According to r²SCAN+rVV10, the band of the torsion of CH3 bonded to N (mixed with the torsion of CH3 bonded to C; one mode per cell) at the reacting site after the step N-H* + Hf(NEtMe)4 → N-Hf(NEtMe)3* + HNEtMe on AlN(10-10), with one NH2 on each top Al and one H on each top N (0.9 nm² cell) (remark: not checked against measurements; noisy force constants; the product may have lower forms; less sure, as it couples to atoms that were held) has an infrared intensity (per cell, field normal to the surface) of 0.0 km/mol. According to RPBE//rev-vdW-DF2, the elementary step RuF₄* + * → RuF₃* + F* on RuAl(100) with Al termination (remark: this method puts whole depositions too far uphill) has a reaction energy (each species adsorbed separately) of -0.15 eV. At the HSE06 band edges on the r²SCAN+rVV10 line-up level, a zero-bias junction of FE ZrO₂(001) (Pca2_1) with Hf-terminated HfN(111) on both sides (8 cation planes thick, rock-salt HfN strained to fit the film, abrupt single-domain model, polarization counted from cubic fluorite) (remark: this method missed its lab check; a band edge is near the Fermi level in r2SCAN+rVV10, so carriers may spill into the film) shows an electron barrier (interface that the polarization points away from) of 1.32 eV, an electron barrier (interface that the polarization points toward) of 0.58 eV, a hole barrier (interface that the polarization points away from) of 4.24 eV and a hole barrier (interface that the polarization points toward) of 4.98 eV. According to r²SCAN-D4//ωB97X-D3(BJ), the gas-phase dissociative ionization e⁻ + MoO2Cl(OEt) → MoO2(OEt) + Cl⁺ + 2 e⁻ (remark: not checked against measurements) has a thermochemical threshold energy at 0 K of 17.48 eV. At the PBEsol at r²SCAN's lattice level, the point defect Mg_Si in beta-silicon nitride (charge 0, Cs symmetry, local vibrational mode: the 2nd highest of 6, mostly of atoms other than the defect's Mg) (remark: may lie within the host's longitudinal optical band) shows a harmonic wavenumber of 1142 cm-1. According to r²SCAN+rVV10, Si₂H₆ on hydroxylated α-Al₂O₃(0001) with 15.3 bridging OH per nm² (coverage 0.73 per nm², intact) has a deformation energy of the surface of 0.01 eV, a deformation energy of the adsorbate of 0.05 eV, an interaction energy of the deformed adsorbate and surface of -0.45 eV and a nonlocal dispersion term of the adsorption energy of -0.24 eV. At the scalar-relativistic r²SCAN level, a free pair of neutral nickel and iodine atoms (lowest electronic state found) shows an energy of the next electron configuration found above the lowest (1.8 Å apart) of 0.21 eV, an energy of the next electron configuration found above the lowest (2 Å apart) of 0.01 eV and an energy of the next electron configuration found above the lowest (2.2 Å apart) of 0.06 eV. According to r²SCAN-D4//ωB97X-D3(BJ), the gas-phase dissociative ionization e⁻ + PO(OMe) → PO⁺ + OCH3 + 2 e⁻ (remark: not checked against measurements) has a thermochemical threshold energy at 0 K of 12.73 eV. At the rev-vdW-DF2 level, Al(CH₃)₂Cl₂* → Al(CH₃)₂Cl* + Cl* on the Al-terminated θ-CuAl₂(001) surface shows a Al-Cl distance in the transition state (breaking bond) of 3.73 Å, a magnitude of the transition state's imaginary frequency (rigid slab) of 43 cm-1, a net Bader charge on the adsorbate in the transition state of -1.21 e and a zero-point correction to the forward barrier of -0.01 eV. According to r²SCAN with spin–orbit coupling + Boltzmann transport with a constant mean free path, BaPdSi₃ (space group I4mm, tetragonal) (r2SCAN structure) (remark: not checked against measurements) has a transverse orbital magnetoresistance Δρ/ρ (averaged over three axes, with field times mean free path at 100 T nm) of 1.2 %, a transverse orbital magnetoresistance Δρ/ρ (averaged over three axes, with field times mean free path at 1000 T nm) of 35 %, a longitudinal orbital magnetoresistance Δρ/ρ (averaged over three axes, with field times mean free path at 100 T nm) of 0.61 % and a longitudinal orbital magnetoresistance Δρ/ρ (averaged over three axes, with field times mean free path at 1000 T nm) of 14 %. According to scalar-relativistic r²SCAN, a free pair of neutral helium and strontium atoms (lowest electronic state found, spin-unrestricted) has an expectation value of S² (0.3 Å apart) of 2.02, an expectation value of S² (0.35 Å apart) of 2.02, an expectation value of S² (0.4 Å apart) of 2.02, an expectation value of S² (0.45 Å apart) of 2.02, an expectation value of S² (0.5 Å apart) of 2.01 and an expectation value of S² (0.6 Å apart) of 0.00. At the r²SCAN with semicore states level, an O atom (bonded to 1 In and 2 Ga at 1.85 to 2.11 Å) (the higher in coupling of 2 such) in amorphous In-Ga oxide (In:Ga = 1:5) (defect-free, quenched sample 2) (remark: such values missed their lab check; a learned potential made the glass) shows a quadrupole coupling C_Q of ¹⁷O of 5.18 MHz. According to LDA, 2L GaSe in the parallel AbbA BccB structure (sites lettered from the bottom, anions in capitals) (remark: not checked against measurements) has an interlayer spacing between the facing atomic planes of 3.098 Å, an electrostatic potential step (vacuum above minus below) of -30.8 mV, an interlayer shear mode of rigid layers of 14.1 cm-1, an interlayer breathing mode of rigid layers of 24.9 cm-1 and a mean electrostatic potential at the upper layer's atoms minus the lower's of -32.3 mV. According to RPBE, a regular Al-Sn bond near the interface of amorphous Al2O3 on SnO(001) (0.7 Å into the SnO from interface 1, total charge 0, reaction: Al-Sn + H2O → Al-OH + H-Sn) (remark: one path at one site in one model; an end point may not be fully relaxed; the reactants have a lower arrangement; not checked against measurements) has an energy of the initial state relative to the neutral site alone and H2O in the gas of 0.28 eV. According to ωB97M-V/SMD//B3LYP-D4, the aqueous cleavage of the Si-O bond of Si(OH)3-OZr(OH)3 (a cluster model of a silicate of Zr) by HF (3 further explicit waters, etchant at 1 mol/L, associative path) (remark: this method missed its lab check; includes the metal's uptake of water; the metal may hold too few waters; forms with a further bridge, which can be much lower, were left out) has an electronic energy of the reactant complex relative to the separated reactants of -130.2 kJ/mol, an electronic energy of the first transition state relative to the separated reactants (Si-F forms and H transfer) of -72.9 kJ/mol, an electronic energy of the intermediate relative to the separated reactants (adduct) of -121.3 kJ/mol, an electronic energy of the second transition state relative to the separated reactants (Si-O breaks) of -89.0 kJ/mol and an electronic energy of the product complex relative to the separated reactants of -107.9 kJ/mol. According to r²SCAN ΔSCF on r²SCAN+rVV10 geometries, a Hf atom (bonded to 4 O) of gaseous tetrakis(tert-butoxo)hafnium (Hf(OtBu)4) (isolated molecule) (remark: its lab check passed, but lacked some of these elements; its calibration, in a metal, may not carry over; less sure for a transition metal in a compound) has a core-level Hf 4f7/2 binding energy (from the vacuum level, calibrated to one measured line) of 21.07 eV.